First-principles data

Task: estimate the r2SCAN+rVV10 result for orthorhombic YHfNi in No. 63.
Answer: volume 22 Å³/atom

Task: estimate the r²SCAN result for monoclinic BaSc2F8 in No. 12.
Answer: density 4.66 g/cm³, energy above competing phases 17 meV/atom and cohesive energy 5.79 eV/atom